DFT results

YMn2Si2 in I4/mmm, (100) surface, 3.8 Å film / HSE (remark: doubtful: it includes the strain energy of another functional's geometry) / surface energy σ: 1.63 J/m^2
(0001) MnAu3 surface in P63/mmc, #194, thickness t = 4.7 Å / r²SCAN (remark: not the ground state; doubtful) / spin polarization near the Fermi level: -12.98 %
CoPdNi in P3m1, #156 / r²SCAN / electronic density of states near the Fermi level (within about 0.4 eV): 1.022 states/eV per atom / spin polarization near the Fermi level: -67.02 % / highest spin magnetic moment among all atomic sites: 2.103 μB
In2Sb2S3Te3 in R3m, #160, Zn replacing In (Zn_{In}) (next to 6 S), Zn doping level: 12.5% / HSE06+D3(BJ) (remark: doubtful: the k-mesh, or the interpolation on it, may be too coarse) / calculated largest eigenvalue gap in the neighborhood of the Fermi level: 0.381 eV
AuAg7 in Fm-3m, #225, Pt replacing Ag (Pt_{Ag}) (next to 12 Ag), substituted fraction x = 1/28 / LDA / electronic density of states near the Fermi level (within about 0.4 eV): 0.266 states/eV per atom
Ni2AuIn2 in P3m1, #156, neutral Ni-site vacancy (V_{Ni}) (next to 4 Au, 4 In and 3 Ni), 30-atom host supercell / r²SCAN / average outward displacement of the defect's nearest neighbors: -0.032 Å / largest displacement of a host atom: 0.141 Å
CaMgAuIn in Cmc21, #36 / r²SCAN / formation enthalpy: -0.64 eV atom⁻¹
(110) LaYGa2 surface in P4/mmm, #123, thickness t = 15.3 Å / GGA-PBEsol / electronic density of states near the Fermi level (within about 0.2 eV): 0.571 states/eV per atom
LaCr2Si2C in P4/mmm, #123, Mn replacing Cr (Mn_{Cr}), substituted fraction x = 1/8 / GGA-PBEsol (remark: doubtful) / substitution energy: -0.13 eV
(10-10) PtAg5 surface in P-62m, #189, thickness t = 12.8 Å / HSE / calculated band gap: 0.00 eV
ScPd in Pm-3m, #221, neutral Pd-site vacancy (V_{Pd}), 32-atom host supercell / HSE / electronic density of states near the Fermi level (within about 0.4 eV): 0.518 states/eV per atom
ZrFe in Pm-3m, #221 / GGA-PBEsol / electronic density of states near the Fermi level (within about 0.4 eV): 0.682 states/eV per atom
MnTiF6 in Fm-3m, #225, Cl replacing F (Cl_{F}), substituted fraction x = 1/24 / HSE / average nearest-neighbor distance at the 2-coordinate dopant site: 2.368 Å / change in cell volume per atom: -1.281 %
W2Mo in I4/mmm, (101) surface, 11.9 Å film / r²SCAN / E_vac − E_F: 4.07 eV
Mo2CoNi2Si4 in P-3m1, (10-10) surface, 13.0 Å film / SG4 (remark: doubtful: it includes the strain energy of another functional's geometry) / surface energy σ: 2.09 J/m^2
(311) L12 ScRh3 surface, thickness t = 5.8 Å / r²SCAN / surface energy σ: 2.36 J/m^2
Sc4B7C in Cmmm, #65, near configuration / r²SCAN (remark: doubtful) / E(pair) − E(isolated defects): 0.542 eV
Mn2Co8Al5In in P2/m / HSE / net magnetization: 0.98 μ_B/atom
Ta2AlO6 in P42/mnm, #136 / MACE-MPA-0 (machine-learned potential) / lowest Γ-point phonon frequency excluding acoustic modes (imaginary reported as negative): 54.77 cm-1
HfTa2AlC2 in P63/mmc, #194, Ge replacing C (Ge_{C}), substituted fraction x = 1/16 / r²SCAN+SOC / electronic density of states near the Fermi level (within about 0.4 eV): 0.267 states/eV per atom
TiMn2Al in P4/mmm, #123, neutral Ti-site vacancy (V_{Ti}), pure-element reservoirs, 32-atom supercell / GGA-PBEsol (remark: doubtful) / defect formation energy: 3.77 eV
Ag3AsS4 in Pmn21 / r²SCAN / calculated occupied-unoccupied gap: 0.854 eV
(010) VCoGe surface in Pnma, #62, thickness t = 7.3 Å / CHGNet 0.3.0 (machine-learned potential) / surface energy σ: 1.22 J/m^2
SrScSb in P4/nmm, #129, neutral native Sr interstitial (Sr_{i}), 24-atom host supercell / HISS / electronic density of states near the Fermi level (within about 0.4 eV): 0.520 states/eV per atom